First-principles data

## URuB4 in Cmmm, orthorhombic
DFT-PBE results
E_form: -0.5 eV atom⁻¹

## Na2SnSe3 in Imm2, orthorhombic
r2SCAN+rVV10 results
E_form: -0.9 eV atom⁻¹

## OsO3F2 in Ima2, orthorhombic
r2SCAN+rVV10 results
E_form: -1.3 eV atom⁻¹

## CePt2Sn2 in P4/nmm, tetragonal
DFT-r2SCAN results
E_form: -0.9 eV atom⁻¹

## Fe4O5 in C2/m, monoclinic
r2SCAN+U results
E_form: -1.6 eV atom⁻¹

## BaCd(CO3)2 in P63/m, hexagonal
DFT-r2SCAN results
E_form: -1.9 eV atom⁻¹

## Ge in P3m1, trigonal
DFT-r2SCAN results
E_form: 0.1 eV atom⁻¹

## AgGeBr3 in R3c, rhombohedral
vdW-DF-cx results
E_form: -0.4 eV atom⁻¹